Q: What does r2SCAN+rVV10 give for a R3̄ scandium chloride (0001)/R3̄m Ca₂Pt₃O₈(0001) junction?
A: The work of separation is 0.387 J/m², the shortest distance across is 3.08 Å and the interface dipole is 1.29 eV.

Task: estimate the r2SCAN+rVV10 result for a F4̄3m cadmium selenide (111)A/Immm cesium peroxide (010) junction.
Answer: work of separation 0.660 J/m², shortest distance across 2.29 Å and interface dipole 1.73 eV

Task: estimate the r2SCAN+rVV10 result for a Fm3̄m magnesium sulfide (100)/P4₂/nmc hafnium oxide (101) junction, coincidence cell 4.
Answer: work of separation 0.745 J/m², shortest distance across 2.01 Å and interface dipole -0.340 eV

Task: estimate the r2SCAN+rVV10 result for a P4/mmm NbRu(111)/Pnma molybdenum trioxide (100) junction (remark: this method failed a lab check: work of separation).
Answer: work of separation 3.10 J/m²

Task: estimate the r2SCAN+rVV10 result for Pnma BaSi2O5(100) on P63/mmc LiO(10-10).
Answer: work of separation 0.691 J/m², shortest distance across 2.04 Å and interface dipole 0.221 eV

Q: What does r2SCAN+rVV10 give for a Pm3̄m BaMoO₃(100)/Fd3̄m germanium(100) junction, coincidence cell 3 (remark: this method failed a lab check: work of separation)?
A: The work of separation is 1.30 J/m².

Q: What does r2SCAN+rVV10 give for a P3̄m1 calcium magnesium nitride (0001)/R3̄m LaSb₅O₁₂(101̄1) junction?
A: The work of separation is 1.82 J/m², the shortest distance across is 1.94 Å and the interface dipole is -2.10 eV.

Q: What does r2SCAN+rVV10 give for a P6₃/mmc magnesium(0001)/4H silicon carbide (0001)A junction (remark: this method failed a lab check: work of separation)?
A: The work of separation is 2.65 J/m².

Q: What does r2SCAN+rVV10 give for a Pmc2₁ ScAlN₂(010) [wurtzite (10-10)]/F4̄3m cadmium sulfide (110) junction?
A: The work of separation is 1.40 J/m², the shortest distance across is 2.17 Å and the interface dipole is -1.81 eV.

Q: What does r2SCAN+rVV10 give for a Pca2₁ hafnium oxide (100)/R3̄m Bi₂Te₂S(0001) junction?
A: The work of separation is 0.317 J/m², the shortest distance across is 3.10 Å and the interface dipole is 0.629 eV.

Q: What does r2SCAN+rVV10 give for a R3̄c tellurium trioxide (011̄2)/4H silicon carbide (112̄0) junction?
A: The work of separation is 4.10 J/m², the shortest distance across is 1.47 Å and the interface dipole is 2.59 eV.

Task: estimate the r2SCAN+rVV10 result for P42/mnm MgF2(101) on P-3m1 MgO2H2(0001).
Answer: work of separation 0.294 J/m², shortest distance across 1.84 Å and interface dipole 0.940 eV

Task: estimate the r2SCAN+rVV10 result for a P6₃mc copper(I) iodide (101̄0)/C2/c Bi₂Se₃O₁₀(100) junction.
Answer: work of separation 0.255 J/m², shortest distance across 2.16 Å and interface dipole 0.0666 eV

Task: estimate the r2SCAN+rVV10 result for a P4₂/mnm magnesium fluoride (100)/Fm3̄m zirconia(111) junction.
Answer: work of separation 1.26 J/m², shortest distance across 1.99 Å and interface dipole 0.297 eV

Q: What does r2SCAN+rVV10 give for a Fm3̄m lithium selenide (111)/I4/mcm KInTe₂(110) junction, coincidence cell 2?
A: The work of separation is 0.252 J/m², the shortest distance across is 2.84 Å and the interface dipole is 0.155 eV.

Q: What does r2SCAN+rVV10 give for Pm-3m FeCo(110) on Fd-3m MgAl2O4(110) (remark: this method failed a lab check: work of separation)?
A: The work of separation is 1.44 J/m².

Task: estimate the r2SCAN+rVV10 result for nickel(001) deposited on olivine-structured magnesium orthosilicate (100) (remark: this method failed a lab check: a work of adhesion's change between two substrates).
Answer: work of separation 1.23 J/m², work of adhesion (at most twice the metal's surface energy) 1.23 J/m² and contact angle 125 degrees

Task: estimate the r2SCAN+rVV10 result for a P3̄m1 magnesium chloride (0001)/P4₂/mmc platinum(II) sulfide (100) junction.
Answer: work of separation 0.428 J/m², shortest distance across 2.62 Å and interface dipole -1.25 eV

Task: estimate the r2SCAN+rVV10 result for a Fm3̄m platinum(100)/P3̄m1 calcium iodide (0001) junction, coincidence cell 2 (remark: this method failed a lab check: work of separation).
Answer: work of separation 0.621 J/m²

Q: What does r2SCAN+rVV10 give for a Fm3̄m iridium(111)/P2₁/c molybdenum dioxide (010) junction?
A: The work of separation is 2.46 J/m², the shortest distance across is 2.00 Å and the contact potential is -0.573 eV.

Task: estimate the r2SCAN+rVV10 result for a Fm3̄m nickel oxide (100)/P6₃/mmc copper aluminum oxide (101̄0) junction.
Answer: work of separation 0.931 J/m², shortest distance across 2.20 Å and interface dipole 0.386 eV

Q: What does r2SCAN+rVV10 give for a P4₂/mnm molybdenum dioxide (100)/R3̄c alumina(0001) junction (remark: this method failed a lab check: work of separation)?
A: The work of separation is 0.721 J/m².

Q: What does r2SCAN+rVV10 give for a Fm3̄m sodium bromide (100)/P6₃/mmc boron nitride (0001) junction?
A: The work of separation is 0.232 J/m², the shortest distance across is 3.50 Å and the interface dipole is 0.225 eV.

Task: estimate the r2SCAN+rVV10 result for Pm-3m KMgF3(110) on Fd-3m Ge(110), fit 2.
Answer: work of separation 0.673 J/m², shortest distance across 2.11 Å and interface dipole -1.35 eV